Task: estimate the r2SCAN+rVV10 result for Hf2PtSi2 [C2/m] (on the lattice of Hf2NiSi2).
Answer: density of states within about 0.2 eV of the Fermi level 0.427 states/eV per atom

Task: estimate the MVS result for AlRhCu<sub>2</sub>Ni<sub>2</sub> [No. 44] (remark: doubtful: the average over energy may be far from the value at the Fermi level itself, and can even change the other way).
Answer: density of states within about 0.2 eV of the Fermi level 0.779 states/eV per atom

Q: What does PBEsol+DMFT give for FePd<sub>3</sub>Cu [No. 63]?
A: The largest lasting moment of a d shell in the paramagnet is 2.977 μB and the largest instantaneous moment of a d shell is 3.083 μB.

Q: What does r2SCAN meta-GGA give for Cu<sub>4</sub>LiAl [No. 12] (+2% uniaxial strain along [001], other dimensions held)?
A: The calculated band gap is 0.00 eV.

Task: estimate the PBEsol+DMFT result for Ba<sub>2</sub>PrRuO<sub>6</sub> [No. 123] (+4.5% uniaxial strain along [100], other dimensions held) (remark: 4f levels left out).
Answer: calculated band gap 0.00 eV

Q: What does r2SCAN meta-GGA give for CsSiS<sub>3</sub> [No. 2]?
A: The volume is 28.4 Å³/atom.

Task: estimate the DFT (PBEsol) result for BeCu<sub>4</sub>S<sub>5</sub> [No. 160] (+1% biaxial strain in the (11-20) plane).
Answer: calculated band gap 0.00 eV

Q: What does DFT-LDA give for Na<sub>2</sub>FeRuS<sub>6</sub> [No. 148]?
A: The calculated band gap is 0.00 eV.